1. adsorbate-free anatase TiO₂(101), etch step *TiF2 + HF(g) → *TiF2-F + H (on 1 O) (HF splitting its H-F bond; once the site has reacted with 2 HF), 1.16 nm² cell: ωB97M-V//r2SCAN+rVV10 (remark: not checked against measurements; other bonds change too) reaction energy of the same dissociation from separated reactants to the lowest-energy product found (bonding may differ from the equation) -1.27 eV
2. bare m-HfO₂(001) surface, etch step HCl(g) → Cl (on 2 Hf) + H (on 1 O) (HCl splitting its H-Cl bond, starting over Hf and O), 1.06 nm² cell: ωB97M-V//r2SCAN+rVV10 (remark: not checked against measurements; other bonds change too; the surface is metastable, as it has a lower form) reaction energy of the same dissociation from separated reactants to the lowest-energy product found (bonding may differ from the equation) -3.09 eV
3. amorphous InGaZnO₄ with an OH coverage of 6.9 nm⁻², etch step HF(g) → F (on 1 In) + H (on 1 O) (HF splitting its H-F bond, starting over Zn and O), 1.16 nm² cell: RPBE//r2SCAN+rVV10 (remark: not checked against measurements; one patch of a glass that a learned potential made; other bonds change too; the surface is metastable, as it has a lower form) reaction energy of the same dissociation from separated reactants to the lowest-energy product found (bonding may differ from the equation) -0.81 eV